Calculated properties

At the r2SCAN+rVV10 level, CsCaHCl2 [P4/mmm] shows an absolute value of eQV_zz/h at the calcium nucleus of 3.25 MHz, a frequency of the uppermost Ca NQR line of 0.697 MHz, a V_zz(H) of 0.50 ×10²¹ V/m², a H quadrupolar asymmetry parameter η_Q of 0.00, an absolute value of eQV_zz/h at the hydrogen nucleus of 0.035 MHz and a frequency of the uppermost H NQR line of 0.026 MHz. According to r2SCAN+U, monoclinic Na2SrPuBr8 [P2/m] has an absolute value of eQV_zz/h at the strontium nucleus of 56.9 MHz and a frequency of the uppermost Sr NQR line of 9.23 MHz. According to DFT-r2SCAN, monoclinic Sc2CuAs [P21/m] has an absolute value of eQV_zz/h at the arsenic nucleus of 12.4 MHz and a frequency of the uppermost As NQR line of 6.34 MHz. At the r2SCAN+rVV10 level, tetragonal Rb3Ca2I2Cl5 [I4/mmm] shows an absolute value of eQV_zz/h at the iodine nucleus of 87.4 MHz and a frequency of the uppermost I NQR line of 26.2 MHz. According to DFT-r2SCAN, tetragonal TiVN2 [P4/mmm] has an absolute value of eQV_zz/h at the vanadium nucleus of 0.843 MHz and a frequency of the uppermost V NQR line of 0.162 MHz. At the r2SCAN+rVV10 level, monoclinic LaThN2I [P21/m] shows an absolute value of eQV_zz/h at the thorium nucleus of 3394 MHz, a frequency of the uppermost Th NQR line of 1017 MHz, a V_zz(I) of 6.17 ×10²¹ V/m², an I quadrupolar asymmetry parameter η_Q of 0.60, an absolute value of eQV_zz/h at the iodine nucleus of 103 MHz and a frequency of the uppermost I NQR line of 29.0 MHz. At the r2SCAN+rVV10 level, triclinic C15H9BrClF4IO3 [P-1] shows an absolute value of eQV_zz/h at the bromine nucleus of 561 MHz, a frequency of the uppermost Br NQR line of 281 MHz, a V_zz(Cl) of 8.26 ×10²¹ V/m², a Cl quadrupolar asymmetry parameter η_Q of 0.39, an absolute value of eQV_zz/h at the chlorine nucleus of 16.3 MHz and a frequency of the uppermost Cl NQR line of 8.37 MHz. According to r2SCAN+rVV10, trigonal RbNaZn2Sb2 [P-3m1] has an absolute value of eQV_zz/h at the sodium nucleus of 0.111 MHz, a frequency of the uppermost Na NQR line of 0.056 MHz, a V_zz(Zn) of 11.1 ×10²¹ V/m², a Zn quadrupolar asymmetry parameter η_Q of 0.00, an absolute value of eQV_zz/h at the zinc nucleus of 32.6 MHz and a frequency of the uppermost Zn NQR line of 9.78 MHz. According to DFT-r2SCAN, rhombohedral SrPdZn2 [R3m] has an absolute value of eQV_zz/h at the palladium nucleus of 153 MHz and a frequency of the uppermost Pd NQR line of 45.8 MHz. At the r2SCAN+rVV10 level, monoclinic BaSe2S [Cc] shows an absolute value of eQV_zz/h at the sulfur nucleus of 39.0 MHz and a frequency of the uppermost S NQR line of 20.2 MHz. According to DFT-r2SCAN, tetragonal Ti2Ru3Ga [P4/mmm] has an absolute value of eQV_zz/h at the gallium nucleus of 12.0 MHz and a frequency of the uppermost Ga NQR line of 5.99 MHz. According to r2SCAN+rVV10, MgAlC [R-3m] has an absolute value of eQV_zz/h at the aluminum nucleus of 9.58 MHz, a frequency of the uppermost Al NQR line of 2.87 MHz, a V_zz(C) of 1.30 ×10²¹ V/m² and a C quadrupolar asymmetry parameter η_Q of 0.00.